{"compound": "GaN", "system": "Re incorporated on the Ga sublattice, charge +1, spin 1/2, about Cs symmetry, nucleus: Ga with 4 N at 1.94 to 1.97 Å, 3.34 Å from the atom with the most spin", "method": "HSE", "remark": "the isotropic part lacks core polarization", "smallest-magnitude principal value of the ⁶⁹Ga hyperfine tensor [MHz]": -7.04, "⁶⁹Ga principal hyperfine coupling constant (second largest in magnitude) [MHz]": -7.48, "principal value of A(⁶⁹Ga) with the greatest magnitude [MHz]": -8.54}
{"compound": "β-Ga2O3", "space_group": "C2/m", "system": "F on O's site next to Li on Ga's site, charge +1, spin 1, on the Ga site with 4 O at a mean 1.84 Å and the O site with 3 Ga at a mean 1.91 Å, about Cs symmetry, nucleus: Ga with 4 O at 1.83 to 1.86 Å, 3.31 Å from the atom with the most spin, mean of 2 alike", "method": "HSE", "remark": "the isotropic part lacks core polarization", "smallest-magnitude principal value of the ⁶⁹Ga hyperfine tensor [MHz]": -8.28, "⁶⁹Ga principal hyperfine coupling constant (second largest in magnitude) [MHz]": -9.01, "principal value of A(⁶⁹Ga) with the greatest magnitude [MHz]": -9.14}